Calculated properties

We ran r2SCAN+rVV10 on tricarbonyl(trimethylenemethane)ruthenium adsorbed on Ir(111) (clean surface) (1.02 nm² surface unit cell) (remark: the adsorbed molecule has a nearly broken bond) and found that its shortest C–Ir distance between the molecule and the surface (C in the molecule, Ir in the surface) is 1.99 Å, its shortest Ru–Ir distance between the molecule and the surface (Ru in the molecule, Ir in the surface) is 2.65 Å, its largest relative Ru–C bond length change (elongation) in the adsorbed molecule is 76 % and its net Bader charge of the adsorbed molecule is -0.24 e.